Simulation summary

Q: What does HSE06 with spin–orbit coupling give for NbNiTe5 (Cmcm)?
A: The undoped conductivity over relaxation time (c, 300 K) is 140 ×10¹⁸ per Ω m s, the undoped conductivity over relaxation time (c, 600 K) is 130 ×10¹⁸ per Ω m s and the undoped conductivity over relaxation time (c, 900 K) is 130 ×10¹⁸ per Ω m s.

Task: estimate the HSE06 with spin–orbit coupling result for Nb3Sb2Te5 (I-43m).
Answer: undoped Seebeck coefficient (600 K) -80 μV/K and undoped Seebeck coefficient (900 K) 99 μV/K

Task: estimate the DFT-PBEsol result for the Mn-Co-In compound Mn2CoIn (Imm2).
Answer: current weighted mean free path at 300 K 5.1 nm and size of the currents spin polarisation 0.0 %

Q: What does DFT-r2SCAN give for Ag2CdS2Se2Si (C2)?
A: The electron Frohlich coupling is 0.508, the electron polaron binding is 13 meV, the electron polaron mass is 0.19 m_e, the hole Frohlich coupling is 1.31, the hole polaron binding is 35 meV and the hole polaron mass is 1.4 m_e.